{"compound": "Si: the Si(001) surface with 1 Cl and 2 F added, and 1 Si removed, structure f8e49b", "method": "PBEsol", "E − E_initial [eV]": 0.23}